Calculated properties

compound; space group; system; functional; site-averaged isomer shift δ_IS (rel. to Ir metal) [mm/s]
WRh5Ir4; P1; 193Ir Mössbauer spectrum; DFT (r2SCAN); 0.52
orthorhombic Sc-Nb-Ir-Bi compound ScNbIr₂Bi₂; Pmn2₁, #31; Mössbauer hyperfine parameters of 193Ir; DFT (r2SCAN); 0.32
orthorhombic chromium iridium silicide (Cr₅Ir₆Si); Immm, #71; Mössbauer hyperfine parameters of 193Ir; DFT (r2SCAN); 0.66
hexagonal magnesium iridium gallium silicide (Mg₄Ir₂GaSi); P6̄m2, #187; Mössbauer hyperfine parameters of 193Ir; DFT (r2SCAN); 0.63
monoclinic ordered Hf₀.₅Ti₀.₅IrSb; Pm, #6; Mössbauer hyperfine parameters of 193Ir; DFT (r2SCAN); 0.48
hexagonal Hf-Ir-Ga compound HfIrGa; P6̄2m, #189; Mössbauer hyperfine parameters of 193Ir; DFT (r2SCAN); 0.77
Cs3Ir2O6; R-3; 193Ir Mössbauer spectrum; DFT (r2SCAN); -0.42
tetragonal Ti-Co-Ir compound TiCoIr₆; P4/mmm, #123; Mössbauer hyperfine parameters of 193Ir; DFT (r2SCAN); 0.57
orthorhombic Ti₂MnIr₂AuGa₂; Pmm2, #25; Mössbauer hyperfine parameters of 193Ir; DFT (r2SCAN); 0.26
tetragonal Lu-Hf-Ir compound Lu₂HfIr₃; P4/mmm, #123; Mössbauer hyperfine parameters of 193Ir; DFT (r2SCAN); 1.13
cubic iridium silicide (Ir₇Si); Fm3̄m, #225; Mössbauer hyperfine parameters of 193Ir; DFT (r2SCAN); -0.11
monoclinic IrSi₃P₃; P2₁, #4; Mössbauer hyperfine parameters of 193Ir; DFT (r2SCAN); 0.33